First-principles data

* non-crystalline InGaZnO$_4$, O atom (bonded to 1 Ga and 3 Zn; 2.98 Å from the defect) at an O vacancy (charge +2; the missing O was bonded to 1 In, 1 Ga and 2 Zn; nearest metals Zn at 1.9 Å, Ga at 2.1 Å, Zn at 2.5 Å, In at 3.0 Å and Ga at 3.1 Å): HSE06 on r2SCAN geometries (remark: such values missed their lab check; a learned potential made the glass) ¹⁷O quadrupolar coupling constant C_Q 2.18 MHz